Calculated properties

| formula | space group | method | density [g/cm³] | energy above competing phases [meV/atom] | cohesive energy [eV/atom] |
|---|---|---|---|---|---|
| AgZnGaTe3 | Cm | r2SCAN+rVV10 | 5.86 | 16 | 2.91 |